We ran r2SCAN+rVV10//rev-vdW-DF2 on RuO adsorbed on Ru(0001) precovered with 3.9 C per nm² (1.02 nm² cell) (remark: the same calculation in rev-vdW-DF2 missed its lab check on clean surfaces; the search may have missed a lower arrangement of the layer) and found that its formation energy relative to Ru(s), H2O(g) and H2(g) is 1.34 eV and its change in adsorbate binding energy from the clean surface (positive = weakened, negative = strengthened) is 0.04 eV.

We ran rev-vdW-DF2 on adsorbed O atom on O-precovered Mo(110), precoverage 11.4 × 10¹⁴ cm⁻² (surface cell area 1.75 nm²) (remark: this method missed its lab check on clean surfaces; the layer rearranges into a lower form than its reference) and found that its E_f (vs. H2O(g), H2(g)) is -1.02 eV.

We ran r2SCAN on fluorine incorporated in place of oxygen in a low-density amorphous InGaZnO4 network (mass density 5.24 g/cm³) (O position with first-shell Ga at 1.82, 1.89 Å and Zn at 2.03 Å in the undefected host, EF at the CB minimum, (1/2)F2 and (1/2)O2 as energy references) (remark: a learned potential made the glass; not checked against measurements; one site in one model; includes a lasting rearrangement of the glass) and found that its E^f (q = -1) is 0.57 eV.

We ran optB88-vdW//rev-vdW-DF2 on SiSiSi adsorbed on the Ir (111) facet (remark: the same calculation in rev-vdW-DF2 missed its lab check; an adsorbate's atoms are at most weakly bonded to each other; some starts fell apart, so it may be short-lived) and found that its E_f (vs. SiH4(g), H2(g)) is -4.11 eV.